Calculated properties

Fr₂NaLaCl₆ (space group Fm3̄m)
functional: r2SCAN0
calculated least direct gap: 7.51 eV
density: 4.04 g/cm³
energy above competing phases: -18 meV/atom

Hg₇Ga₁₁Ge₇P₂₅ (space group P1)
functional: HSE
calculated least direct gap: 1.42 eV